Calculated properties

With transition-state theory on rev-vdW-DF2//r2SCAN+rVV10, we obtain for the reaction O-H* + ZrCl4 → O-ZrCl3* + HCl at a full inhibitor layer of butanethiol (bound by BuSH + OH* → C4H9S* + H2O; 3.3 per nm²), less one molecule per cell, on amorphous HfO2 with 6.7 OH per nm² (1.19 nm² cell, gas at 10 Pa) (remark: not checked against measurements; an unconfirmed saddle; one patch of a glass that a learned potential made; with estimated vibrations) an Arrhenius parameter Ea for the rate constant from the adsorbed state at 250 °C of 0.90 eV, a log10 k_fwd (k_fwd in s⁻¹, adsorbed reactant) at 250 °C of 4.5, a log10 of the backward rate constant (s⁻¹) at 250 °C of 12.6 and a log10 of the reactive sticking coefficient at 250 °C of -0.5.
With transition-state theory on rev-vdW-DF2//r2SCAN+rVV10, we obtain for the reaction C2H3O2* + H2 → AcOH + H* at a full inhibitor layer of acetic acid (bound by AcOH → C2H3O2* + ½ H2; 5.6 per nm²) on bare TiN(100) (1.78 nm² cell, gas at 10 Pa) (remark: r2SCAN+rVV10 missed its lab check on layers' densities and losses; a lower path may exist; the saddle may be that of another motion; the top comes before the co-reactant splits) an Arrhenius parameter Ea for the rate constant from the adsorbed state at 250 °C of 1.24 eV, a log10 k_fwd (k_fwd in s⁻¹, adsorbed reactant) at 250 °C of -0.1, a log10 of the backward rate constant (s⁻¹) at 250 °C of 12.7 and a log10 of the reactive sticking coefficient at 250 °C of -24.3.
Calculations on the reaction [C4H9S]* + Ru(PhEt)(Et-chd) → [C4H9S]Ru(PhEt)* + Et-chd (Ru(PhEt)(Et-chd) = (1-ethyl-1,4-cyclohexadiene)(ethylbenzene)ruthenium) at a full inhibitor layer of butanethiol (bound by BuSH → C4H9S* + ½ H2; 6.1 per nm²), less one molecule per cell, on clean (111) surface of copper (at a gas pressure of 10 Pa, in a 1.48 nm² simulation cell) with transition-state theory on rev-vdW-DF2//r2SCAN+rVV10 (remark: not checked against measurements; from a constrained structure, not a true saddle; its electronic state is in doubt; with estimated vibrations) yield an Arrhenius parameter Ea for the rate constant from the adsorbed state at 250 °C of 4.14 eV, a log10 k_fwd (k_fwd in s⁻¹, adsorbed reactant) at 250 °C of -24.0 and a log10 of the reactive sticking coefficient at 250 °C of -38.4.
With transition-state theory on rev-vdW-DF2//r2SCAN+rVV10, we obtain for the reaction O-H* + GaMe3 → O-GaMe2* + CH4 (GaMe3 = trimethylgallium) at a full inhibitor layer of (dimethylamino)trimethylsilane (bound by SiMe3(NMe2) + H* → SiC3H9* + C2H7N; 2.8 per nm²), less one molecule per cell, on amorphous SiO₂ with 4.1×10¹⁴ OH/cm² (at a gas pressure of 10 Pa, in a 1.45 nm² simulation cell) (remark: not checked against measurements; one patch of a glass that a learned potential made; the slab has a lower form; with estimated vibrations) an Arrhenius parameter Ea for the rate constant from the adsorbed state at 250 °C of 0.87 eV, a log10 k_fwd (k_fwd in s⁻¹, adsorbed reactant) at 250 °C of 4.8, a log10 of the backward rate constant (s⁻¹) at 250 °C of -7.6, an activation energy from the local Arrhenius slope for gaseous product desorption at 250 °C of 0.07 eV, a log10 of the desorption rate constant of the gaseous product in s⁻¹ at 250 °C of 12.6 and a log10 of the reactive sticking coefficient at 250 °C of -10.0.
Calculations on the reaction MoCl5 → MoCl4* + Cl* at a full inhibitor layer of (dimethylamino)trimethylsilane (bound by SiMe3(NMe2) → SiC3H9* + C2H6N*; 1.1 per nm²) on (0001) face of ruthenium with atomic oxygen adsorbed in one of every four hcp hollows (2×2 periodicity) (at a gas pressure of 10 Pa, in a 1.76 nm² simulation cell) with transition-state theory on rev-vdW-DF2//r2SCAN+rVV10 (remark: not checked against measurements; the inhibitors move aside, over an unknown barrier; with estimated vibrations) yield an Arrhenius parameter Ea for the rate constant from the adsorbed state at 400 °C of 0.45 eV, a log10 k_fwd (k_fwd in s⁻¹, adsorbed reactant) at 400 °C of 9.9, a log10 of the backward rate constant (s⁻¹) at 400 °C of 6.7 and a log10 of the forward rate per site in s⁻¹ at 400 °C, ignoring the reverse reaction of 4.1.
With transition-state theory on rev-vdW-DF2//r2SCAN+rVV10, we obtain for the reaction Ta(NtBu)(NMe2)3 → C10H26N4Ta* + H* (by C-H scission; Ta(NtBu)(NMe2)3 = (tert-butylimido)tris(dimethylamido)tantalum) at a full inhibitor layer of butanethiol (bound by BuSH → C4H9S* + ½ H2; 6.1 per nm²), less one molecule per cell, on clean (110) surface of tungsten (at a gas pressure of 10 Pa, in a 1.48 nm² simulation cell) (remark: not checked against measurements; from a constrained structure, not a true saddle; the reference layer relaxed to a lower form; with estimated vibrations) an Arrhenius parameter Ea for the rate constant from the adsorbed state at 250 °C of 3.09 eV, a log10 k_fwd (k_fwd in s⁻¹, adsorbed reactant) at 250 °C of -20.7 and a log10 of the reactive sticking coefficient at 250 °C of -35.5.